Calculated properties

DFT-PBEsol run on SnMg4GeO8 [F-43m] (remark: doubtful) finished: reciprocal of the direction-averaged inverse hole effective mass = 0.825 m_e
DFT-r2SCAN run on LaKO2 [R3m] (remark: doubtful) finished: reciprocal of the direction-averaged inverse hole effective mass = 2.815 m_e
DFT (LDA) run on Li4Cs2Br3Cl3 [I222] (remark: doubtful) finished: reciprocal of the direction-averaged inverse hole effective mass = 1.706 m_e
r2SCAN+D3(BJ) run on Mg4CsPAs2 [P4/mmm] finished: reciprocal of the direction-averaged inverse hole effective mass = 1.050 m_e
DFT-PBEsol run on Zn2SrBa3As2Sb2 [Pm] (remark: doubtful: the gap is so narrow that the bands may be inverted) finished: reciprocal of the direction-averaged inverse hole effective mass = 0.165 m_e
DFT-r2SCAN run on AlIn3ScN5 [R3m] finished: reciprocal of the direction-averaged inverse hole effective mass = 0.533 m_e
DFT-r2SCAN run on Ga2In3N5 [R3m] finished: reciprocal of the direction-averaged inverse hole effective mass = 0.144 m_e
SG4 run on InAlSi2O7 [C2] finished: reciprocal of the direction-averaged inverse hole effective mass = 2.280 m_e